We ran r2SCAN on CuAg$_{2}$Ga$_{8}$ (Immm) and found that its shortest Cu–Ga distance is 2.48 Å, its Ga–Ga nearest-neighbor distance is 2.63 Å and its shortest Ag–Ga distance is 2.71 Å. When AcRh$_{2}$O$_{6}$ (P-31m) is calculated with r2SCAN, the distance to the convex hull is 65 meV per atom, the energy of cohesion is 5.15 eV per atom, the density is 7.00 g/cc and the spin-orbit-corrected formation energy per atom is -1.659 eV per atom. We ran r2SCAN on Ta3Nb4 (I4/mmm) and found that its formation energy per atom is 0.00 eV per atom. When SrBi$_{6}$O$_{4}$(PO$_{4}$)$_{4}$ (P-1) is calculated with r2SCAN shifted to the HSE06 gap + SOC, the direct absorption edge (α = 1 μm⁻¹) is 4.47 eV, the calculated energy difference ΔE (absorption onset minus band gap) is 0.09 eV, the direct absorption edge (α = 10 μm⁻¹) is 4.60 eV, the α at 589 nm (direct transitions only) is 0.00 per μm and the ideal solar cell efficiency for a 0.5 μm thick absorber with direct absorption only is 0.0 %. We ran r2SCAN on Rb$_{2}$NaInAs$_{2}$ (Ibam) and found that its r²SCAN bandgap excluding SOC is 1.15 eV. When CdRhTeO$_{6}$ (P-31c) is calculated with r2SCAN shifted to the HSE06 gap, the refractive index perpendicular to the c axis at 589 nm is 2.12 and the n (E ∥ c, λ = 589 nm) is 1.43. When KHf2(AsO4)3 (R-3c) is calculated with r2SCAN, the number of electrons in occupied 3p states per K atom is 6.0, the occupied K 3p band center relative to the valence band maximum is -10.95 eV, the number of electrons in occupied 5d states per Hf atom is 1.7, the occupied Hf 5d band center relative to the valence band maximum is -3.34 eV, the number of electrons in occupied 4s states per As atom is 0.5 and the occupied As 4s band center relative to the valence band maximum is -8.33 eV. We ran r2SCAN+rVV10 on CsPbCdCl$_{5}$ (C2/c) and found that its main component V$_{zz}$ of the EFG tensor at Cd is -4.50 ×10²¹ V/m² and its EFG asymmetry parameter η at the Cd site is 0.80. We ran r2SCAN on Sc$_{4}$SiC$_{2}$Sb (P-6m2) and found that its CIELAB lightness L* is 78, its CIELAB a* is 1, its b* coordinate in CIELAB colour space is 6 and its CIELAB chroma C* is 6. When LiCa$_{2}$IO$_{6}$ (P2$_{1}$/c) is calculated with r2SCAN, the electron effective mass for density of states calculations is 0.97 m0, the conduction band effective density of states N$_{c}$ at room temperature is 2.4e+19 cm⁻³, the ΔE to next CB is 0.64 eV, the hole mass is 11 m0, the DOS effective mass m*$_{DOS}$ (holes) is 16 m0 and the VB effective density of states at room temperature is 1.6e+21 cm⁻³. When Na3PuV2S6 (C2/m) is calculated with r2SCAN, the average electron effective mass is 15.00 m0. We ran r2SCAN on palladium diselenide (Pbcn) and found that its main component V$_{zz}$ of the EFG tensor at Se is 29.2 ×10²¹ V/m² and its EFG asymmetry parameter η at the Se site is 0.38. We ran r2SCAN on Mg$_{7}$Ag$_{3}$ (C2/m) and found that its σ$_{abs}$/V for a small spherical nanoparticle in water at λ = 400–700 nm is 8.4 μm²/μm³ and its σ$_{abs}$/V for a small spherical nanoparticle in water at λ = 700–1350 nm is 2.4 μm²/μm³. When NaCeIn$_{2}$Br$_{6}$ (R3) is calculated with r2SCAN+U, the formation energy per atom is -1.54 eV per atom. When LaNi$_{3}$Al$_{2}$ (P6/mmm) is calculated with r2SCAN, the K$_{0}$ is 121 GPa. We ran r2SCAN+U on PbFe$_{3}$(CO$_{3}$)$_{4}$ (C2) and found that its shortest C–O distance is 1.28 Å, its shortest Fe–O distance is 2.04 Å and its shortest Pb–O distance is 2.50 Å. When Ca$_{3}$Ce$_{2}$HfN$_{6}$ (C2/m) is calculated with r2SCAN, the V/N is 14.7 Å³/atom. When La$_{3}$MgC (C2/m) is calculated with r2SCAN, the V/N is 28.6 Å³/atom. We ran r2SCAN on Sc$_{3}$Ni$_{2}$Rh (P4/mmm) and found that its unscreened free-electron (Drude) plasma energy is 5.49 eV, its minimum unscreened plasma energy over polarizations is 5.12 eV, its lowest plasmon energy is 12.72 eV, its localised surface plasmon Q factor (−ε$_{1}$/ε$_{2}$) for 633 nm light is 0.38, its solar energy absorption of an opaque layer is 41 % and its visible light transmittance of a 10 nm film is 50 %. When Sc$_{2}$CuSn$_{6}$ (Cmmm) is calculated with r2SCAN, the spectral extent of optical hyperbolicity is 0.00 eV and the average interband dielectric loss factor ε″ over the 800–2500 nm band is 57. When ZrRhZn$_{4}$ (F-43m) is calculated with r2SCAN, the interband part of Im ε(ω) at a photon energy of 0.5 eV is 15, the interband part of Im ε(ω) at a photon energy of 0.75 eV is 16, the interband part of Im ε(ω) at a photon energy of 1 eV is 15, the interband part of Im ε(ω) at a photon energy of 1.25 eV is 18, the interband part of Im ε(ω) at a photon energy of 1.5 eV is 22 and the interband part of Im ε(ω) at a photon energy of 2 eV is 32. When ErCo(CN)$_{6}$ (P6$_{3}$/mmc) is calculated with HSE06 (remark: 4f levels left out), the calculated smallest valence-to-conduction band separation at the same k-point is 6.30 eV. We ran HSE06 on Ba2BiCuO6 (I4/mmm) and found that its calculated smallest valence-to-conduction band separation at the same k-point is 1.52 eV, its calculated electronic band gap E$_{g}$ with SOC included is 0.88 eV and its calculated smallest direct gap including spin–orbit coupling (SOC) is 1.54 eV. When Zr$_{3}$Nb (Cmcm) is calculated with r2SCAN, the mean Bader atomic volume of zirconium is 19.8 Å^3 and the mean Bader atomic volume of niobium is 28.5 Å^3.